Calculated properties

Ca₃Au₄Al₄ intermetallic (space group #71) | r²SCAN | Vzz(Al): 1.03 ×10²¹ V/m² | asymmetry parameter η of the Al EFG tensor: 0.79 | magnitude of e²qQ/h at the Al site: 3.66 MHz | highest Al NQR frequency: 1.00 MHz
Na3Sc(PO4)2 (space group C2/m) | r²SCAN shifted to the HSE06 gap | absorption threshold for vertical transitions at α = 1 μm⁻¹: 6.58 eV | calculated absorption onset relative to the band gap: 0.25 eV | absorption threshold for vertical transitions at α = 10 μm⁻¹: 6.97 eV | direct absorption coefficient at 589 nm: 0.00 per μm | ideal PCE at 0.5 μm absorber thickness (direct transitions only): 0.0 %
GdTeCl (space group #129), 155Gd nuclear gamma resonance (NGR) spectrum | r²SCAN+rVV10 | Gd Mössbauer isomer shift with respect to a source in SmPd₃: 0.66 mm/s | Gd quadrupole coupling constant: -1.38 mm/s | Vzz(Gd): -3.14 ×10²¹ V/m² | asymmetry parameter η of the Gd EFG tensor: 0.01
SrLaIr₂Ga₂ intermetallic (space group #164) | r²SCAN | mean Bader effective charge QB of Sr: 1.40 e | mean Bader effective charge QB of La: 1.55 e | mean Bader effective charge QB of Ir: -1.56 e | mean Bader effective charge QB of Ga: 0.09 e
In₂Sn₃Bi₂ intermetallic (space group #58) | r²SCAN+rVV10 | 5s orbital population per In atom (occupied states): 1.4 | barycentre of the filled part of the In 5s band referenced to the Fermi energy: -4.88 eV | 5p orbital population per In atom (occupied states): 1.7 | 5s orbital population per Sn atom (occupied states): 1.6 | barycentre of the filled part of the Sn 5s band referenced to the Fermi energy: -6.82 eV | 5p orbital population per Sn atom (occupied states): 2.4
BaAu6Si2 (space group P4/mmm) | r²SCAN | color coordinate L*: 73 | a*: -2 | b* (CIELAB color): -6 | metric chroma C*ab: 7
K₃Bi₂(PO₄)₃ (space group #15) | r²SCAN | ΔHf: -2.26 eV/atom
strontium manganese hafnium oxide Sr₃MnHf₂O₉ (space group #164) | r²SCAN+U | mh (∥ ab): 2.1 m₀ | c-axis hole mass mh,c: 2.2 m₀
Cs2SbBr5 (space group I4mm) | r²SCAN+rVV10 | Br 4p-band center vs. VBM (occupied states): -1.67 eV
NiRhGaAl intermetallic (space group #47) | r²SCAN | spectral width of the hyperbolic regime: 0.00 eV | mean imaginary part of the interband dielectric function from 800 to 2500 nm: 17
copper magnesium fluoride CuMg₂F₆ (space group #64) | HSE | calculated Eg: 5.46 eV
SrCuIn intermetallic (space group #12) | r²SCAN | free-carrier plasma frequency: 3.71 eV | r.m.s. Fermi speed: 5.27 ×10⁵ m/s | figure of merit ρ0λ: 20.6 ×10⁻¹⁶ Ω m² | ωp,min: 2.72 eV | largest principal value of ωp: 4.44 eV | figure of merit ρλ along the optimal transport axis: 14.6 ×10⁻¹⁶ Ω m²